Simulation summary

crystal  space group  case  functional  result
NiSb2F8·6H2O  P2_1/c  121Sb Mössbauer parameters  r2SCAN+rVV10  isomer shift against InSb (Sb) -6.47 mm/s; quadrupole coupling (Sb) 15.65 mm/s; field gradient Vzz (Sb) -35.7 ×10²¹ V/m²; field gradient's asymmetry (Sb) 0.05
strontium germanide SrGe  Cmcm  -  r2SCAN  states at the Fermi level per eV per atom of its element (Sr 4d) 0.41; states at the Fermi level per eV per atom of its element (Ge 4s) 0.026; states at the Fermi level per eV per atom of its element (Ge 4p) 0.25
La-Rh-Ga compound La2Rh2Ga  Cmce  -  r2SCAN  electrons per atom (filled shells, La 5d) 2.1; band centre from the Fermi level (filled shells, La 5d) -2.31 eV; electrons per atom (filled shells, La 4f) 0.2; band centre from the Fermi level (filled shells, La 4f) -1.98 eV; electrons per atom (filled shells, Rh 4d) 8.3; band centre from the Fermi level (filled shells, Rh 4d) -2.57 eV
CaAu4Si2  Cmmm  -  r2SCAN  interband ε2 (0.5 eV) 37; interband ε2 (0.75 eV) 20; interband ε2 (1 eV) 19; interband ε2 (1.25 eV) 16; interband ε2 (1.5 eV) 12; interband ε2 (2 eV) 13